combined attack of HF and H$_3$O⁺ on an AlF$_2$(H$_2$O)-OAl(OH)$_2$(H$_2$O) cluster representing Al$_2$O$_3$ with Al–O bond rupture in aqueous medium, 3 additional explicit water molecules, 1 M preassociated etchant, incoming ligand binds to the metal first | ωB97M-V/SMD//B3LYP-D4 (remark: this method missed its lab check; includes the metal's uptake of water; the metal may hold too few waters; forms with a further bridge, which can be much lower, were left out) | Gibbs free energy of the reactant complex relative to the separated reactants at 25 °C -77.7 kJ/mol | Gibbs energy of activation Δ‡G for TS1 measured from the isolated reactants (formation of the Al-F bond, 25 °C) -59.9 kJ/mol | Gibbs free energy of the intermediate (bond intact, new non-water ligand on the metal) relative to the separated reactants at 25 °C -110.7 kJ/mol | Gibbs energy at 25 °C of the second transition state, where the aluminum–oxygen bond breaks, referenced to infinitely separated reactants -67.8 kJ/mol | Gibbs free energy of the product complex relative to the separated reactants at 25 °C -79.5 kJ/mol
Si-Si scission by F⁻(aq) (Si model cluster: Si(OH)$_3$-Si(SiH$_3$)$_3$), associative pathway, 3 additional explicit waters, etchant concentration 1 mol/L | PBE0-D3(BJ)/SMD//B3LYP-D4 (remark: this method missed its lab check) | Gibbs free energy of the reactant complex relative to the separated reactants at 25 °C 9.6 kJ/mol | Gibbs energy of activation Δ‡G for TS1 measured from the isolated reactants (formation of the Si-F bond, 25 °C) 47.3 kJ/mol | free energy of intermediate 1 (adduct) at 25 °C with respect to the separated reactants 26.9 kJ/mol | relative free energy of the bond-cleaved second intermediate bearing a new group on its center (25 °C, sum of isolated reactants set to zero) -7.8 kJ/mol | Gibbs energy ΔG of transition state 3 (hydrogen transfer step) with respect to infinitely separated reactants at 25 °C 5.0 kJ/mol | Gibbs free energy of the product complex relative to the separated reactants at 25 °C -49.4 kJ/mol
oxidation of the Ge-Ge bond of cluster-model germanium, Ge(GeH$_3$)$_3$-GeH$_3$, by H$_2$O$_2$ with added NH$_3$ in water, microsolvated by 3 additional waters, 1 M etchant with its components preassociated, oxidation in a single step | ωB97M-V/SMD//B3LYP-D4 (remark: this method missed its lab check) | Gibbs free energy of the reactant complex relative to the separated reactants at 25 °C 25.8 kJ/mol | Gibbs free energy of the product complex relative to the separated reactants at 25 °C -313.5 kJ/mol
the aqueous cleavage of the Ti-N bond of TiF3-NHTi(OH)3 (a cluster model of the oxidised surface of a nitride of Ti) by F⁻, 3 further explicit waters, etchant at 1 mol/L, a path on which the metal first binds the new group | ωB97M-V/C-PCM//B3LYP-D4 (remark: this method missed its lab check; includes the metal's uptake of water; the metal may hold too few waters; forms with a further bridge, which can be much lower, were left out) | Gibbs free energy of the reactant complex relative to the separated reactants at 25 °C -90.2 kJ/mol | Gibbs energy of activation Δ‡G for TS1 measured from the isolated reactants (formation of the Ti-F bond, 25 °C) -53.1 kJ/mol | Gibbs free energy of the intermediate (bond intact, new non-water ligand on the metal) relative to the separated reactants at 25 °C -119.9 kJ/mol | Gibbs free energy of the product complex relative to the separated reactants at 25 °C -173.7 kJ/mol
aqueous cleavage of the Si-O bond of Si-OH at a corner of the cube Si8O12, whose other corners bear H (a cluster model of SiO2) by water, microsolvated by 3 additional waters, in pure water, associative channel | ωB97M-V/C-PCM//B3LYP-D4 (remark: this method missed its lab check) | Gibbs free energy of the reactant complex relative to the separated reactants at 25 °C 18.2 kJ/mol | Gibbs energy of activation Δ‡G for TS1 measured from the isolated reactants (formation of the Si-O bond, 25 °C) 59.4 kJ/mol | free energy of intermediate 1 (adduct) at 25 °C with respect to the separated reactants 59.6 kJ/mol | ΔG of the second intermediate vs. separated reactants (adduct, 25 °C) 110.5 kJ/mol | Gibbs free energy of the third intermediate (adduct) relative to the separated reactants at 25 °C 56.3 kJ/mol | Gibbs free energy of the fourth transition state (Si-O bond cleavage) relative to the separated reactants at 25 °C 60.4 kJ/mol
aqueous Al(OH)$_2$(H$_2$O)-AsH$_2$ + HCl reaction (Al–As cleavage, AlAs cluster model), 3 extra explicit H2O, [preassociated etchant] = 1 M, direct route, no adduct | r2SCAN-D4/SMD//B3LYP-D4 (remark: this method missed its lab check; includes the metal's uptake of water; the metal may hold too few waters) | Gibbs free energy of the reactant complex relative to the separated reactants at 25 °C -25.2 kJ/mol | relative Gibbs free energy of transition state 1 (H transfer, 25 °C, separated reactants = 0) 9.3 kJ/mol | relative Gibbs free energy of the intermediate at 25 °C (bond not yet cleaved, nothing new on the metal centre apart from water, separated reactants = 0) -64.1 kJ/mol | ΔG‡_TS2 vs. infinitely separated reactants, Al-Cl formation with Al-As scission, 25 °C -28.3 kJ/mol | Gibbs free energy of the product complex relative to the separated reactants at 25 °C -97.0 kJ/mol
the aqueous cleavage of the Si-H bond of SiH2(GeH3)-H (a cluster model of SiGe) by F⁻ with NH4⁺, 3 further explicit waters, etchant at 1 mol/L, its parts already together, associative path | r2SCAN-D4/SMD//B3LYP-D4 (remark: this method missed its lab check) | Gibbs free energy of the reactant complex relative to the separated reactants at 25 °C 33.5 kJ/mol | Gibbs energy of activation Δ‡G for TS1 measured from the isolated reactants (formation of the Si-F bond, 25 °C) 67.3 kJ/mol | relative Gibbs energy of the intermediate adduct (25 °C, separated reactants taken as zero) 48.0 kJ/mol | ΔG(separated reactants → TS2) for Si–H bond cleavage with transfer of H at 25 °C 83.7 kJ/mol | Gibbs free energy of the product complex relative to the separated reactants at 25 °C -20.2 kJ/mol
combined attack of HF and H$_3$O⁺ on a GeH(OH)$_2$-SiH$_3$ cluster representing SiGe with Ge–Si bond rupture in aqueous medium, 1 M pre-complexed etchant, +3 explicit H2O, associative route | ωB97M-V/SMD//B3LYP-D4 (remark: this method missed its lab check) | Gibbs free energy of the reactant complex relative to the separated reactants at 25 °C 9.4 kJ/mol | G(TS1) − ΣG(isolated reactants) at 25 °C (Ge–F bond formation and 2 H transfers) 29.8 kJ/mol | relative Gibbs energy of the intermediate adduct (25 °C, separated reactants taken as zero) -1.0 kJ/mol | G$_{rel}$ of the second TS (Ge–Si bond rupture with 4 H transfers, 25 °C, isolated reactants = 0) 175.1 kJ/mol | Gibbs free energy of the product complex relative to the separated reactants at 25 °C -17.8 kJ/mol
aqueous InF$_2$(H$_2$O)-OIn(OH)$_2$(H$_2$O) + HF reaction (In–O cleavage, In$_2$O$_3$ cluster model), pathway with the entering group first bound to the metal, at 1 M etchant with 3 more explicit waters | PBE0-D3(BJ)/SMD//B3LYP-D4 (remark: this method missed its lab check; includes the metal's uptake of water; the metal may hold too few waters; forms with a further bridge, which can be much lower, were left out) | Gibbs free energy of the reactant complex relative to the separated reactants at 25 °C -67.7 kJ/mol | Gibbs energy of activation Δ‡G for TS1 measured from the isolated reactants (formation of the In-F bond, 25 °C) -27.0 kJ/mol
the aqueous cleavage of the Si-O bond of SiF-O at a corner of the cube Si8O12, whose other corners bear H (a cluster model of SiO2) by HF with H3O⁺, 3 further explicit waters, etchant at 1 mol/L, its parts already together, associative path | ωB97M-V/C-PCM//B3LYP-D4 (remark: this method missed its lab check) | Gibbs free energy of the reactant complex relative to the separated reactants at 25 °C 43.3 kJ/mol | Gibbs free energy of the first transition state (Si-F bond formation and H transfer) relative to the separated reactants at 25 °C 89.0 kJ/mol | relative Gibbs energy of the intermediate adduct (25 °C, separated reactants taken as zero) 80.7 kJ/mol | G(TS2) − G(separated reactants) for Si–O bond breaking with H transfer at 25 °C 79.1 kJ/mol | Gibbs free energy of the product complex relative to the separated reactants at 25 °C 23.7 kJ/mol
the aqueous cleavage of the Si-C bond of Si(OH)2-CH2 in the ring Si(OH)2CH2(SiH2CH2) (a cluster model of SiC or SiCO) by F⁻, 3 further explicit waters, etchant at 1 mol/L, associative path | r2SCAN-D4/SMD//B3LYP-D4 (remark: this method missed its lab check) | Gibbs free energy of the reactant complex relative to the separated reactants at 25 °C 8.7 kJ/mol | Gibbs energy of activation Δ‡G for TS1 measured from the isolated reactants (formation of the Si-F bond, 25 °C) 47.2 kJ/mol | relative Gibbs energy of the intermediate adduct (25 °C, separated reactants taken as zero) 37.7 kJ/mol | relative free energy of TS2 at 25 °C (Si-C cleavage and H transfer, separated reactants taken as zero) 63.2 kJ/mol | Gibbs free energy of the product complex relative to the separated reactants at 25 °C -140.9 kJ/mol
aqueous cleavage of the Si-C bond of SiF3-CH2SiH3 (a cluster model of SiC or SiCO) by F⁻ with NH4⁺, 1 M pre-complexed etchant, +3 explicit H2O, associative route | PBE0-D3(BJ)/SMD//B3LYP-D4 (remark: this method missed its lab check) | Gibbs free energy of the reactant complex relative to the separated reactants at 25 °C 51.2 kJ/mol | Gibbs energy of the first transition state relative to the separated reactants (Si-F forms and Si-O forms, 25 °C) 86.6 kJ/mol | relative Gibbs energy of the intermediate adduct (25 °C, separated reactants taken as zero) 25.0 kJ/mol | relative free energy of TS2 at 25 °C (Si-C cleavage and H transfer, separated reactants taken as zero) 115.2 kJ/mol | Gibbs free energy of the product complex relative to the separated reactants at 25 °C -90.4 kJ/mol
Hf-O bond-breaking step in wet etching of HfO$_2$ (modeled by the Hf(OH)$_3$-OHf(OH)$_3$ cluster) by liquid water, hydrolysis in pure H₂O, 4 explicit waters in addition to the reactants | PBE0-D3(BJ)/SMD//B3LYP-D4 (remark: this method missed its lab check; includes the metal's uptake of water; the metal may hold too few waters; forms with a further bridge, which can be much lower, were left out) | Gibbs free energy of the reactant complex relative to the separated reactants at 25 °C -90.1 kJ/mol | G(TS) − ΣG(isolated reactants) for Hf–O bond cleavage at 25 °C -30.2 kJ/mol | Gibbs free energy of the product complex relative to the separated reactants at 25 °C -63.1 kJ/mol
Si-O hydrolysis of SiF$_3$-OHf(OH)$_3$ (Hf silicate cluster) aided by H$_3$PO$_4$(aq), associative pathway, 3 additional explicit waters, etchant concentration 1 mol/L | r2SCAN-D4/SMD//B3LYP-D4 (remark: this method missed its lab check; includes the metal's uptake of water; the metal may hold too few waters; forms with a further bridge, which can be much lower, were left out) | Gibbs free energy of the reactant complex relative to the separated reactants at 25 °C -48.0 kJ/mol | G(TS1) − ΣG(isolated reactants) at 25 °C (Si–O bond formation and 2 H transfers) -40.1 kJ/mol | free energy of intermediate 1 (adduct) at 25 °C with respect to the separated reactants -54.6 kJ/mol | ΔG of the second intermediate vs. separated reactants (adduct, 25 °C) -35.7 kJ/mol | G$_{rel}$ of the 3rd TS (Si-O bond-forming step, T = 25 °C, zero at separated reactants) -19.7 kJ/mol | Gibbs free energy of the third intermediate (adduct) relative to the separated reactants at 25 °C -42.2 kJ/mol
aqueous Si-N scission with HF$_2$⁻ as the etching species (SiF$_3$-N(CH$_3$)$_2$ cluster for SiCN), associative pathway, 3 additional explicit waters, etchant concentration 1 mol/L | ωB97M-V/C-PCM//B3LYP-D4 (remark: this method missed its lab check) | Gibbs free energy of the reactant complex relative to the separated reactants at 25 °C 37.6 kJ/mol | Gibbs free energy of the first transition state (Si-F bond formation and H transfer) relative to the separated reactants at 25 °C 38.5 kJ/mol | free energy of intermediate 1 (adduct) at 25 °C with respect to the separated reactants -2.3 kJ/mol | ΔG‡ of TS2 (2 H transfers) measured from the separated reactants at 25 °C 11.2 kJ/mol | ΔG of the second intermediate vs. separated reactants (adduct, 25 °C) -44.7 kJ/mol | G$_{rel}$ of the 3rd TS (Si-F bond-forming step, T = 25 °C, zero at separated reactants) -29.1 kJ/mol
aqueous oxidation of the Si-Si bond of Si(NH2)3-SiH3 (a cluster model of silicon-rich nitride) by H2O2, multistep oxidation in 1 M etchant with 3 extra explicit solvent waters | PBE0-D3(BJ)/SMD//B3LYP-D4 (remark: this method missed its lab check) | Gibbs free energy of the reactant complex relative to the separated reactants at 25 °C 3.1 kJ/mol | Gibbs energy of activation Δ‡G for TS1 measured from the isolated reactants (formation of the Si-O bond, 25 °C) 46.9 kJ/mol | relative Gibbs energy of the intermediate adduct (25 °C, separated reactants taken as zero) -9.5 kJ/mol | ΔG‡ of TS2 measured from the separated reactants at 25 °C (Si–O formation with Si–Si and O–O scission) 20.2 kJ/mol | Gibbs free energy of the product complex relative to the separated reactants at 25 °C -556.2 kJ/mol
aqueous acid attack by H$_3$O⁺ on cluster-modeled low-k organosilicate (Si(CH$_3$)$_2$(OH)-OH) with hydrolytic Si-O bond rupture, associative pathway, 3 additional explicit waters, etchant concentration 1 mol/L | DLPNO-CCSD(T)/CBS//B3LYP-D4 plus ωB97M-V/SMD solvation (remark: this method missed its lab check; probably too high, as the hydronium must stay beside the bond) | Gibbs free energy of the reactant complex relative to the separated reactants at 25 °C 32.4 kJ/mol | relative Gibbs energy of the intermediate adduct (25 °C, separated reactants taken as zero) 79.8 kJ/mol | Gibbs free energy of the product complex relative to the separated reactants at 25 °C 31.6 kJ/mol
Sn–N bond scission by H$_3$PO$_4$(aq) in the SnF$_3$-NHSn(OH)$_3$ cluster model of an oxidized Sn nitride surface, pathway with the entering group first bound to the metal, at 1 M etchant with 3 more explicit waters | ωB97M-V/SMD//B3LYP-D4 (remark: this method missed its lab check; includes the metal's uptake of water; the metal may hold too few waters; forms with a further bridge, which can be much lower, were left out) | Gibbs free energy of the reactant complex relative to the separated reactants at 25 °C -164.7 kJ/mol | Gibbs energy of activation Δ‡G for TS1 measured from the isolated reactants (formation of the Sn-O bond, 25 °C) -139.9 kJ/mol | Gibbs free energy of the intermediate (bond intact, new non-water ligand on the metal) relative to the separated reactants at 25 °C -184.7 kJ/mol | Gibbs energy at 25 °C of the second transition state, where the tin–nitrogen bond breaks, referenced to infinitely separated reactants -97.2 kJ/mol | Gibbs free energy of the product complex relative to the separated reactants at 25 °C -203.4 kJ/mol
the aqueous cleavage of the Si-N bond of Si(OH)3-N(SiH3)2 (a cluster model of silicon nitride) by H3PO4 with H3O⁺, 3 further explicit waters, etchant at 1 mol/L, its parts already together, associative path | LC-ωPBE-D3(BJ)/SMD//B3LYP-D4 (remark: this method missed its lab check) | Gibbs free energy of the reactant complex relative to the separated reactants at 25 °C 23.2 kJ/mol | Gibbs energy of activation Δ‡G for TS1 measured from the isolated reactants (formation of the Si-O bond, 25 °C) 61.6 kJ/mol | relative Gibbs energy of the intermediate adduct (25 °C, separated reactants taken as zero) 26.5 kJ/mol | Gibbs energy at 25 °C of the second transition state, where the silicon–nitrogen bond breaks, referenced to infinitely separated reactants 39.6 kJ/mol | Gibbs free energy of the product complex relative to the separated reactants at 25 °C -13.0 kJ/mol
combined attack of H$_3$PO$_4$ and H$_3$O⁺ on a Si(CH$_2$SiH$_3$)(OH)$_2$-NHSiH$_3$ cluster representing SiCN with Si–N bond rupture in aqueous medium, 1 M pre-complexed etchant, +3 explicit H2O, associative route | PBE0-D3(BJ)/SMD//B3LYP-D4 (remark: this method missed its lab check) | Gibbs free energy of the reactant complex relative to the separated reactants at 25 °C 4.6 kJ/mol | Gibbs energy of activation Δ‡G for TS1 measured from the isolated reactants (formation of the Si-O bond, 25 °C) 39.7 kJ/mol | relative Gibbs energy of the intermediate adduct (25 °C, separated reactants taken as zero) 9.9 kJ/mol | Gibbs free energy of the product complex relative to the separated reactants at 25 °C -54.7 kJ/mol
aqueous Ge(SiH$_3$)(OH)$_2$-SiH$_3$ + HF reaction (Ge–Si cleavage, SiGe cluster model), associative pathway, 6 additional explicit waters, etchant concentration 1 mol/L | r2SCAN-D4/SMD//B3LYP-D4 (remark: this method missed its lab check) | Gibbs free energy of the reactant complex relative to the separated reactants at 25 °C 8.5 kJ/mol | Gibbs energy of activation Δ‡G for TS1 measured from the isolated reactants (formation of the Ge-F bond, 25 °C) 44.1 kJ/mol | free energy of intermediate 1 (adduct) at 25 °C with respect to the separated reactants 35.9 kJ/mol | Gibbs energy at 25 °C of the second transition state, where the germanium–silicon bond breaks, referenced to infinitely separated reactants 137.1 kJ/mol | relative free energy of the bond-cleaved second intermediate bearing a new group on its center (25 °C, sum of isolated reactants set to zero) 129.0 kJ/mol | relative free energy of TS3 (2 H transfers, 25 °C, isolated reactants = 0) 128.7 kJ/mol
the aqueous cleavage of the Si-N bond of Si(OSi(OH)3)(OH)2-NHSiH3 (a cluster model of nitride with silica on it) by OH⁻ with N(CH3)4⁺, 3 further explicit waters, etchant at 1 mol/L, its parts already together, associative path | ωB97M-V/SMD//B3LYP-D4 (remark: this method missed its lab check) | Gibbs free energy of the reactant complex relative to the separated reactants at 25 °C -36.1 kJ/mol | Gibbs free energy of the first transition state (Si-O bond formation and H transfer) relative to the separated reactants at 25 °C 12.3 kJ/mol | free energy of intermediate 1 (adduct) at 25 °C with respect to the separated reactants -8.4 kJ/mol | ΔG‡(TS2, H transfer) measured from the separated reactants at 25 °C 17.3 kJ/mol | ΔG of the second intermediate vs. separated reactants (adduct, 25 °C) -6.0 kJ/mol | Gibbs free energy of the product complex relative to the separated reactants at 25 °C -59.8 kJ/mol
the aqueous cleavage of the Zr-O bond of Zr(OH)2F-OZr(OH)3 (a cluster model of ZrO2) by H3PO4, 3 further explicit waters, etchant at 1 mol/L, a path on which the metal first binds the new group | ωB97M-V/C-PCM//B3LYP-D4 (remark: this method missed its lab check; includes the metal's uptake of water; the metal may hold too few waters; forms with a further bridge, which can be much lower, were left out) | Gibbs free energy of the reactant complex relative to the separated reactants at 25 °C -121.0 kJ/mol | Gibbs energy of activation Δ‡G for TS1 measured from the isolated reactants (formation of the Zr-O bond, 25 °C) -127.4 kJ/mol | free-energy difference at 25 °C (first intermediate, with the bond intact and a non-water entering group attached to the metal, minus separated reactants) -170.4 kJ/mol | ΔG‡(TS2, H transfer) measured from the separated reactants at 25 °C -151.9 kJ/mol | second-intermediate free energy referenced to the free reactants (bond not yet broken, entering group other than water bonded to the metal, 25 °C) -153.4 kJ/mol | ΔG‡ for Zr-O bond cleavage via TS3 measured from the separated reactants at 25 °C -113.1 kJ/mol
aqueous cleavage of the Si-H bond of Si-H on the dimer of a nine-atom cage cut from Si(100) and capped with H (a cluster model of silicon) by NH2O⁻, associative pathway, 3 additional explicit waters, etchant concentration 1 mol/L | LC-ωPBE-D3(BJ)/SMD//B3LYP-D4 (remark: this method missed its lab check) | Gibbs free energy of the reactant complex relative to the separated reactants at 25 °C 23.3 kJ/mol | Gibbs energy of activation Δ‡G for TS1 measured from the isolated reactants (formation of the Si-O bond, 25 °C) 31.0 kJ/mol | relative Gibbs energy of the intermediate adduct (25 °C, separated reactants taken as zero) 18.8 kJ/mol | ΔG(separated reactants → TS2) for Si–H bond cleavage with transfer of H at 25 °C 83.4 kJ/mol | Gibbs free energy of the product complex relative to the separated reactants at 25 °C -30.6 kJ/mol